DFT results

Q: What does the learned potential PET-MAD (on structures that it relaxed and DFT didn't) give for SrGeSi3O9 (space group P-6c2) (ion: Cu, by: interstitial)?
A: The migration barrier for interstitial Cu, by a learned potential is 1.38 eV.